DFT results

Calculations on In2Ga2SSe3 (R3m) ((0001) biaxial strain, ε = +1.6%) with PBE+D3(BJ) yield a strain normal to the (0001) plane of -1.199 %.
With PBEsol, we obtain for ScInAlGaO6 (R3) ((0001) biaxial strain, ε = -1.5%) (remark: doubtful) a strain normal to the (0001) plane of 1.228 %.
With PBE+D3(BJ), we obtain for TiSeTe (P-3m1) ((0001) biaxial strain, ε = -1%) a strain normal to the (0001) plane of 1.117 %.
Calculations on Sn2Ge5Si (P3m1) ((0001) biaxial strain, ε = -2.4%) with PBEsol yield a strain normal to the (0001) plane of 1.082 %.
Calculations on TaWS2Se2 (P3m1) ((0001) biaxial strain, ε = -0.5%) with r²SCAN+D3(BJ) yield a strain normal to the (0001) plane of 0.174 %.
Calculations on Sc2InGaO6 (R3) (+1% biaxial strain in the (0001) plane) with r2SCAN yield a strain normal to the (0001) plane of -0.932 %.
With rev-vdW-DF2, we obtain for MoSeTe (P63mc) (+1.5% biaxial strain in the (0001) plane) a strain normal to the (0001) plane of -0.689 %.
With r2SCAN, we obtain for Cd3SSeTe (P3m1) (+1.5% biaxial strain in the (0001) plane) a strain normal to the (0001) plane of -1.259 %.
Calculations on Nb2CN (P3m1) ((0001) biaxial strain, ε = +1.5%) with PBEsol yield a strain normal to the (0001) plane of -2.364 %.
With rev-vdW-DF2, we obtain for V2WMoS8 (P-6m2) ((0001) biaxial strain, ε = +1.5%) a strain normal to the (0001) plane of -0.638 %.
With PBE, we obtain for MoCo (R-3m) ((0001) biaxial strain, ε = -1.5%) a strain normal to the (0001) plane of 0.767 %.
Calculations on Al2CS (R3m) ((0001) biaxial strain, ε = -2%) with PBE yield a strain normal to the (0001) plane of 0.838 %.
Calculations on α-trilithium nitride ((0001) biaxial strain, ε = +1%) with PBEsol yield a strain normal to the (0001) plane of -0.095 %.
With r2SCAN, we obtain for ε-Fe2N-type tungsten hemicarbide ((0001) biaxial strain, ε = -1.5%) a strain normal to the (0001) plane of 1.578 %.
With PBEsol, we obtain for Si5CGe4 (R3m) (+3% biaxial strain in the (0001) plane) a strain normal to the (0001) plane of -1.136 %.
With PBE+D3(BJ), we obtain for Ga4SeS3 (P3m1) ((0001) biaxial strain, ε = +2.4%) a strain normal to the (0001) plane of -1.370 %.